Within DFT (r2SCAN), Sr$_{2}$ZnPoO$_{6}$ (C2/m) is found to have a volume of 13.4 Å^3/atom.
EuGe (Cmcm) was studied in DFT (r2SCAN), where its mean Eu Bader volume equals 22.5 Å3 and its mean Ge Bader volume equals 29.8 Å3.
Rb$_{2}$GeCl$_{6}$ (Fm$\bar{3}$m) was studied in r2SCAN+rVV10, where its ΔE$_{hull}$ equals 0.0 meV/atom, its atomisation energy per atom equals 3.22 eV atom⁻¹ and its calculated density equals 3.20 g/cm^3.
Cs$_{2}$GeOS$_{2}$ (C2/m) was studied in r2SCAN+rVV10, where its number of 2p electrons per oxygen atom in filled states equals 5.0, its normalized first moment of the occupied O 2p projected density of states about the VBM equals -3.03 eV, its number of 3p electrons per sulfur atom in filled states equals 4.9 and its normalized first moment of the occupied S 3p projected density of states about the VBM equals -0.96 eV.
AgHf$_{4}$N$_{3}$ (R$\bar{3}$m) was studied in DFT (r2SCAN), where its bulk resistivity times mean free path along the axis where the product is largest equals 50.9 ×10⁻¹⁶ Ω m².
YRuP (Pnma) was studied in DFT (r2SCAN), where its average interband ε₂ between 800 and 2500 nm equals 27.
Within DFT (r2SCAN), BaMgIn6 (P4/mmm) is found to have a mean atoms-in-molecules (AIM) charge on Ba of 1.26 e, a mean atoms-in-molecules (AIM) charge on Mg of 1.40 e and a mean atoms-in-molecules (AIM) charge on In of -0.44 e.
Within hybrid DFT (HSE06), Ag2HgSeBr2 (Cmc21) is found to have a theoretical minimum vertical gap between the valence and conduction bands of 2.46 eV, a theoretical band gap with SOC of 2.06 eV and a theoretical smallest direct gap including spin–orbit coupling (SOC) of 2.41 eV.
Rb$_{2}$LiYbCl$_{6}$ (Fm$\bar{3}$m) was studied in r2SCAN+rVV10 shifted to the HSE06 gap, where its long-wavelength index of refraction equals 1.64, its ε$_{inf}$ equals 2.71, its n at 589 nm equals 1.67, its V-number equals 33, its direct absorption edge (α = 1 μm⁻¹) equals 3.57 eV and its theoretical optical absorption onset relative to E$_{g}$ equals 0.03 eV.
Within DFT (r2SCAN), Hf$_{2}$TaRh$_{5}$ (Pbam) is found to have an Im ε$_{inter}$ at ħω = 3 eV of 18 and an Im ε$_{inter}$ at ħω = 5 eV of 16.
Within DFT (r2SCAN), Sr$_{3}$Au$_{4}$In$_{2}$Ga$_{2}$ (P$\bar{3}$m1) is found to have a DOS at the Fermi level (SOC included) of 0.54 per eV per atom.
SrNb$_{3}$Se$_{6}$ (P6$_{3}$/mcm) was studied in r2SCAN+rVV10, where its CIELAB lightness L* equals 68, its a* equals -3, its b* value equals 1 and its chroma in the CIE L*a*b* colour space equals 3.
Ta$_{3}$V$_{2}$B$_{6}$ (Cmmm) was studied in DFT (r2SCAN), where its stiffness matrix element C$_{11}$ equals 623 GPa, its stiffness matrix element C$_{12}$ equals 130 GPa, its stiffness matrix element C$_{13}$ equals 167 GPa, its stiffness matrix element C$_{22}$ equals 619 GPa, its stiffness matrix element C$_{23}$ equals 160 GPa and its stiffness matrix element C$_{33}$ equals 533 GPa.
Mg2Pt5GaB2 (P4/mbm) was studied in DFT (r2SCAN), where its volume equals 13.7 Å^3/atom.
Within DFT (r2SCAN), SrMgOsO$_{6}$ (P312) is found to have a ΔE$_{hull}$ of 23 meV/atom, an atomisation energy per atom of 5.15 eV atom⁻¹, a calculated density of 5.35 g/cm^3 and a ΔE$_{f}$ with SOC of -1.968 eV atom⁻¹.
Within DFT (r2SCAN), CeMo$_{6}$S$_{8}$ (R$\bar{3}$) is found to have an electronic density of states at the Fermi level N(E$_{F}$) of 0.41 per eV per atom.